DFT results

AgW$_3$ [P2/m] / LAK (remark: doubtful: it includes the strain energy of another functional's geometry) / formation energy from the elements: 0.6 eV/atom
YLaC$_2$I$_2$ [Cm], (001)-plane biaxial strain: +3.6% / PBE+D3(BJ) / unit cell dimension a: 7.649 Å / lattice parameter b: 4.112 Å / unit-cell edge length c: 10.30 Å / density: 5.192 g/cm3 / mean nearest-neighbor separation: 2.317 Å / minimum first-shell distance around La: 2.517 Å